Formula  System  Theory  Remark  Result
gaseous AlF(OH)2  name: fluorodihydroxoaluminium  binary-encounter-Bethe (BEB) theory on G0W0 levels//ωB97X-D3(BJ)  this method missed its lab check  maximum total EI cross section 7.44 Å²
gaseous NbCl2  name: niobium dichloride  binary-encounter-Bethe (BEB) theory on G0W0 levels//ωB97X-D3(BJ)  not checked against measurements  maximum total EI cross section 12.4 Å²; electron energy E_max at peak ionization cross section 66 eV
gaseous Ge(CH2SiMe3)Cl3  name: trichloro(trimethylsilylmethyl)germane  binary-encounter-Bethe (BEB) theory on G0W0 levels//ωB97X-D3(BJ)  this method missed its lab check  maximum total EI cross section 28.9 Å²
gaseous GeMe(NH2)  name: amido(methyl)germanium  binary-encounter-Bethe (BEB) theory on G0W0 levels//ωB97X-D3(BJ)  this method missed its lab check  maximum total EI cross section 10.1 Å²
gaseous CuCp(CO)  name: carbonyl(cyclopentadienyl)copper  binary-encounter-Bethe (BEB) theory on G0W0 levels//ωB97X-D3(BJ)  not checked against measurements  maximum total EI cross section 18.2 Å²; electron energy E_max at peak ionization cross section 86 eV
gaseous AlHFCl  name: chlorofluorohydridoaluminium  binary-encounter-Bethe (BEB) theory on G0W0 levels//ωB97X-D3(BJ)  this method missed its lab check  maximum total EI cross section 7.25 Å²
gaseous SiCl  name: chlorosilylidyne radical  binary-encounter-Bethe (BEB) theory on G0W0 levels//ωB97X-D3(BJ)  this method missed its lab check  maximum total EI cross section 7.49 Å²
gaseous GaH(AsH3)  name: (arsine)hydridogallium  binary-encounter-Bethe (BEB) theory on G0W0 levels//ωB97X-D3(BJ)  this method missed its lab check  maximum total EI cross section 10.1 Å²
gaseous Al(CF3)Cl2  name: dichloro(trifluoromethyl)aluminium  binary-encounter-Bethe (BEB) theory on Hartree-Fock orbitals with an ωB97M-V threshold  this method missed its lab check  maximum total EI cross section 11.9 Å²
gaseous SbEtCl2  name: dichloro(ethyl)antimony  binary-encounter-Bethe (BEB) theory on Hartree-Fock orbitals with an ωB97M-V threshold  this method missed its lab check  maximum total EI cross section 15.7 Å²
gaseous Hf(NMe2)2(OMe)  name: bis(dimethylamido)(methoxo)hafnium  binary-encounter-Bethe (BEB) theory on G0W0 levels//ωB97X-D3(BJ)  not checked against measurements  maximum total EI cross section 28.2 Å²; electron energy E_max at peak ionization cross section 72 eV
gaseous SnOF  name: fluorooxotin  binary-encounter-Bethe (BEB) theory on G0W0 levels//ωB97X-D3(BJ)  this method missed its lab check  maximum total EI cross section 6.37 Å²
gaseous SiH2(OH)  name: dihydrido(hydroxo)silicon  binary-encounter-Bethe (BEB) theory on G0W0 levels//ωB97X-D3(BJ)  this method missed its lab check  maximum total EI cross section 6.09 Å²
gaseous AlCl(NMe2)2  name: chlorobis(dimethylamido)aluminium  binary-encounter-Bethe (BEB) theory on G0W0 levels//ωB97X-D3(BJ)  this method missed its lab check  maximum total EI cross section 23.3 Å²
gaseous AsHPh  name: hydrido(phenyl)arsenic  binary-encounter-Bethe (BEB) theory on G0W0 levels//ωB97X-D3(BJ)  this method missed its lab check  maximum total EI cross section 18.6 Å²
gaseous SnClI2  name: chlorodiiodotin  binary-encounter-Bethe (BEB) theory on G0W0 levels//ωB97X-D3(BJ)  this method missed its lab check  maximum total EI cross section 18.6 Å²
gaseous GeCl3(NEt2)  name: trichloro(diethylamino)germane  binary-encounter-Bethe (BEB) theory on G0W0 levels//ωB97X-D3(BJ)  this method missed its lab check  maximum total EI cross section 26.8 Å²
gaseous Mn(O2CH)  name: (formato)manganese  binary-encounter-Bethe (BEB) theory on G0W0 levels//ωB97X-D3(BJ)  not checked against measurements  maximum total EI cross section 8.90 Å²; electron energy E_max at peak ionization cross section 89 eV
gaseous AsOCl3  name: trichlorooxoarsenic  binary-encounter-Bethe (BEB) theory on G0W0 levels//ωB97X-D3(BJ)  this method missed its lab check  maximum total EI cross section 14.1 Å²
gaseous AlH3(AsH3)  name: (arsine)trihydridoaluminium  binary-encounter-Bethe (BEB) theory on G0W0 levels//ωB97X-D3(BJ)  this method missed its lab check  maximum total EI cross section 10.1 Å²
gaseous In(SiMe3)Cl2  name: dichloro(trimethylsilyl)indium  binary-encounter-Bethe (BEB) theory on G0W0 levels//ωB97X-D3(BJ)  this method missed its lab check  maximum total EI cross section 24.0 Å²
gaseous BCl  name: boron monochloride  binary-encounter-Bethe (BEB) theory on Hartree-Fock orbitals with an ωB97M-V threshold  this method missed its lab check  maximum total EI cross section 5.01 Å²
gaseous InCl3(CO)  name: carbonyltrichloroindium  binary-encounter-Bethe (BEB) theory on Hartree-Fock orbitals with an ωB97M-V threshold  this method missed its lab check  maximum total EI cross section 14.9 Å²
gaseous In(allyl)Me  name: (allyl)(methyl)indium  binary-encounter-Bethe (BEB) theory on Hartree-Fock orbitals with an ωB97M-V threshold  this method missed its lab check  maximum total EI cross section 15.1 Å²